Simulation summary

Q: What does DFT-PBEsol give for the (100) surface of TaWO$_4$ (space group No. 65) (7.0 Å film)?
A: The surface formation energy is 1.5 J/m^2.

Q: What does DFT-PBEsol give for the (110) surface of L10 CoNi (6.9 Å film)?
A: The electronic density of states near the Fermi level (within about 0.2 eV) is 1.335 states/eV per atom, the spin polarization near E$_F$ is -75.23 % and the largest local spin magnetic moment μ$_{spin}$ is 1.878 μB.